DFT results

We ran PBE0-D3(BJ) on the gas-phase reaction AlH2(NH2) → AlH + NH3 and found that its magnitude of the imaginary vibrational frequency at the first-order saddle point is 1474 cm-1, its d_TS(Al-H), breaking bond is 1.704 Å, its d_TS(Al-N), breaking bond is 1.904 Å and its TS N-H bond distance (bond being made) is 1.447 Å.

We ran PBE0-D3(BJ)//ωB97X-D3(BJ) on gaseous GeF3I (name: trifluoroiodogermane) and found that its IP_vert is 11.02 eV.

When a Zn atom (bonded to 4 O; 3.48 Å from the defect) at an O vacancy (charge +2; the missing O was bonded to 1 Ga and 2 Zn; nearest metals Zn at 2.3 Å, Zn at 3.0 Å, Ga at 3.4 Å, Zn at 3.5 Å and Ga at 3.6 Å) in a-InGaZnO4 is calculated with DFT-r2SCAN (remark: such values missed their lab check; a learned potential made the glass; includes a lasting rearrangement of the glass), the zinc-67 quadrupolar coupling C_Q is 22.7 MHz and the electric field gradient asymmetry parameter is 0.58.

When the surface reaction CH3CH(ads) + O(ads) → CH3C(ads) + OH(ads) on Ni(111) is calculated with rev-vdW-DF2 (remark: this method missed its lab check), the activation energy E_a (reference: reactants adsorbed separately) is 1.10 eV.

When the gas-phase reaction MoCl5 + Si(OH)(CH3)(OSiH3)2 → Mo(OSi(CH3)(OSiH3)2)Cl4 + HCl (second reactant: a molecular model of a silanol beside a methyl; surface modeled: a low-k organosilicate) is calculated with r2SCAN-D4//ωB97X-D3(BJ) (remark: not checked against measurements), the ΔH of reaction at 298 K is -46.3 kJ mol⁻¹.

When (2,4-dimethylpentadienyl)(ethylcyclopentadienyl)ruthenium adsorbed on a full inhibitor layer of 3-hexyne (bound by hexyne → C6H9* + ½ H2; 3.2 per nm²), less one molecule per cell, on bare Ru(0001) (1.57 nm² cell, gas at 10 Pa) is calculated with transition-state theory on r2SCAN+rVV10 (remark: not checked against measurements; with estimated vibrations), the log10(equilibrium coverage) of the molecularly adsorbed species at 250 °C, as a fraction of sites and with reactions neglected is -9.8.

When a substitutional C impurity at the Al site in sapphire (aluminium oxide) (charge +3, spin 1, about C1 symmetry, nucleus: O with 3 Al at 1.88 to 2.00 Å, with the most spin, mean of 2 alike) is calculated with DFT-HSE06, the isotropic hyperfine parameter a for ¹⁷O is -25.8 MHz, the axial component of the ¹⁷O hyperfine tensor, (A∥ − A_iso)/2 is -58.2 MHz, the oxygen-17 quadrupole coupling constant (QCC) is -11.9 MHz, the asymmetry parameter η is 0.22, the spin-up minus spin-down electron count in the atom's Voronoi cell is 0.749 electrons and the s-orbital spin population in the atom's PAW sphere is 0.012 electrons.

We ran r2SCAN+rVV10 on a free-standing (110) film of 8 cation layers cut from monoclinic (P21/c) HfO2 (with 3 HF taken up on each face per 38 Å² cell) (remark: not checked against measurements) and found that its mean surface M–(μ_3-OH) distance is 2.26 Å, its average q_Bader of surface OH bound to 3 cations is -0.67 e, its average bond length d_avg between surface H2O and its 1 coordinating cation is 2.20 Å and its average net charge from Bader analysis of surface H2O coordinated to 1 metal center is 0.06 e.

When polar orthorhombic (Pca21) Hf0.5Zr0.5O2 with Gd on 6.25% of the cation sites and compensating vacancies on 1.56% of the O sites (uniform switching with polar-spacer interchange, (111) film, ε_biax = -3%, one quasirandom Hf15Zr15Gd2O63 cell) is calculated with DFT-PBEsol (remark: the same calculation in r2SCAN+rVV10 missed its lab check; real films switch at far lower fields), the intrinsic coercive field for forward switching, from the steepest slope of the energy path is 8.9 MV/cm and the backward-switching intrinsic E_c, from the steepest gradient of the energy–polarization path is 4.6 MV/cm.

When an O atom (of a hydroxyl; neighbours Zn at 1.99 Å (which has 4 O), Zn at 2.04 Å (4 O), Zn at 2.10 Å (5 O); H at 0.966 Å; 0.97 Å from the defect) at interstitial H (charge +1; as a hydroxyl; nearest metals Zn at 2.3 Å, Zn at 2.4 Å, Zn at 2.4 Å, Zn at 2.5 Å and Zn at 2.9 Å) in a-InZnO (In:Zn = 1:5) is calculated with r2SCAN ΔSCF (remark: a learned potential made the glass; includes a lasting rearrangement of the glass; without the cell's charged background, about 0.2 eV higher per unit of positive charge), the O 1s core-level shift (CLS) from the mean O binding energy in the pristine film is 1.70 eV.

We ran r2SCAN+rVV10 on the band of the rock of CH3 bonded to Si (the highest in wavenumber of 3 such; one mode per cell) at the reacting site after the step SiMe3(NMe2) → SiMe3* + NMe2* on bare AlN(10-10) (cell area 0.9 nm²) (remark: the product may have lower forms) and found that its ω_harm is 869 cm-1.

We ran PBEsol on r2SCAN+rVV10 geometries on a substrate-free ZrO2 film with a thickness of 8 cation layers, cut parallel to the (001) plane of the polar Pca21 crystal (polar c axis, F⁻ adsorption on the positive face and F-for-O substitution on the negative face, 1 of each per 27 Å² surface cell) (remark: not checked against measurements; rough, as the bare film leaves this phase) and found that its total-energy change from the pristine slab per charge pair introduced at the surfaces, with HF as reactant and H2O as product (negative = exothermic) is -1.679 eV.

We ran harmonic transition-state theory on rev-vdW-DF2 on CCCCC dissociation into CCC and C2 on the Si-terminated (011) surface of PtSi (lattice axes b < a < c) (remark: this method missed its lab check on barriers; the surface itself rearranges; a much lower path may exist) and found that its log10 of the reverse reaction rate per site in s⁻¹ at unit coverages and 300 °C is 2.2.

We ran r2SCAN with a full core hole on the mean spectrum of 8 random O atoms in amorphous phase of In-Ga-Zn-O with 1:2:1 cation stoichiometry (pristine structure from quench run 2, 1 eV line broadening, absolute energy scale set by the measured peak of ZnO) (remark: such values missed their lab check; a learned potential made the glass) and found that its O K-edge absorption onset at a cross section of 0.25 Mb is 531.99 eV, its O K-edge XAS centroid (528–548 eV) is 538.70 eV, its oxygen K-edge absorption peak energy (1st of 2 peaks) is 535.0 eV and its O K-edge XAS peak position (peak 2 of 2) is 537.7 eV.

When wurtzite AlN co-doped with Mg (12.5% of cation sites) and Hf (12.5% of cation sites) (fully relaxed, one Al36Mg6Hf6N48 SQS, uniform switching through the layered hexagonal (P6_3/mmc) structure) is calculated with r2SCAN+rVV10, the transition-state cell volume normalised by the number of cation sites is 21.19 Å³, the c/a ratio at the transition state is 1.297 and the calculated energy gap (at the transition state) is 2.17 eV.

When perovskite SrTiO3 with 4 La for Sr and 4 Ga for Ti in 8 formula units (one quasi-random cell, stress-free, space group P1) is calculated with DD-PBE0 on r2SCAN+rVV10 geometries (remark: not checked against measurements), the calculated energy gap is 4.22 eV.

We ran rev-vdW-DF2 on C* on Rh(211) with 7.5 pre-adsorbed O* per nm² (surface cell area 1.07 nm²) (remark: the layer rearranges into a higher form than its reference, and a lower one may exist) and found that its shortest C-Rh distance (adsorbate C, surface Rh) is 1.94 Å.

We ran RPBE//rev-vdW-DF2 on adsorbed SiH2F on the Mo–Si-terminated t-MoSi2(110) surface (t = tetragonal) (remark: the same calculation in rev-vdW-DF2 missed its lab check) and found that its energy of formation from HF(g), SiH4(g) and H2(g) is -1.60 eV.

When a self-supporting film (orientation (100), thickness 1.02 nm) of scandium trialuminide (No. 221) (thickness 5 atomic layers, two Al-terminated surfaces, plus an ordered top-side Cl adlayer, areal density 6 at./nm²) is calculated with DFT-r2SCAN, the electronic density of states D(E_F) per atom of the conducting material is 0.265 states/(eV atom).

We ran optB88-vdW//rev-vdW-DF2 on the reaction Co(Me-amd)2(g) + SiH3CH3(g) → CoSi(s) + HMe-amd(g) + CH3NCNCH3(g) + C2H4(g) + 2 H2(g) (HMe-amd: N,N'-dimethylacetamidine, Me-amd: N,N'-dimethylacetamidinate) (remark: this method missed its lab check, putting depositions too far uphill) and found that its electronic energy change of the reaction, ΔE is 0.26 eV, its reaction free energy ΔG(T = 200 °C, p_i = 1 bar for each gas) is -1.72 eV, its reaction free energy ΔG(T = 300 °C, p_i = 1 bar for each gas) is -2.08 eV and its reaction free energy ΔG(T = 400 °C, p_i = 1 bar for each gas) is -2.45 eV.

When an O atom (bonded to 1 In and 2 Zn; 3.97 Å from the defect) at an O vacancy holding one H (charge -1; as H on metal; the missing O was bonded to 1 In and 2 Zn; nearest metals Zn at 1.8 Å, Zn at 2.0 Å, In at 2.2 Å, In at 3.2 Å and Zn at 3.3 Å) in amorphous In-Zn oxide (In:Zn = 1:2) is calculated with LAK on r2SCAN geometries (remark: such values missed their lab check; a learned potential made the glass; it may ionize in a larger cell; metals trap two of the electrons, and in HSE06 such forms are almost never as stable as charge +1), the electric quadrupole coupling constant C_Q of the O-17 nucleus is 3.98 MHz.

We ran ωB97M-V//r2SCAN+rVV10 with a CCSD(T) cluster correction on the etch step (*O)2Si(OH)2 + HF(g) → (*O)SiF(OH)2 + *OH (HF breaking the Si-O back bond) on amorphous SiO2 surface with 4.1 OH nm⁻² (initial d(Si–O) = 1.60, 1.63, 1.64, 1.64 Å at one Si site, 1.45 nm² supercell) (remark: r2SCAN+rVV10 missed its lab check on barriers; one patch of a glass that a learned potential made; one site of one small amorphous model; the surface is metastable, as it has a lower form) and found that its reaction barrier with respect to the adsorbed reactant is 1.20 eV and its energy of the TS referenced to the separated reactants is 0.59 eV.

We ran RPBE//rev-vdW-DF2 on the dissociation of adsorbed CH3CH2CH2CH3 into adsorbed CH3CH2CH2CH2 and H on the Al/Ir-terminated IrAl(110) surface (remark: not checked against measurements) and found that its ΔE_r (each adsorbed species calculated separately) is 0.19 eV.

We ran HSE06 on r2SCAN geometries on an H atom (of a hydroxyl; nearest O at 1.011 and 1.61 Å; its O has Zn at 2.04 Å (which has 5 O), Zn at 2.09 Å (4 O), In at 2.22 Å (6 O)) at an O vacancy holding two H (charge +2; as one H on metal and a hydroxyl; the missing O was bonded to 2 In and 1 Ga; nearest metals Ga at 1.7 Å, In at 2.1 Å, Zn at 3.2 Å, In at 3.3 Å and Zn at 3.4 Å) in amorphous phase of In-Ga-Zn-O with 5:1:6 cation stoichiometry (remark: such values missed their lab check, which had only other elements; a learned potential made the glass) and found that its ²H quadrupole coupling C_Q (eQV_zz/h) is 0.170 MHz and its electric field gradient asymmetry parameter is 0.07.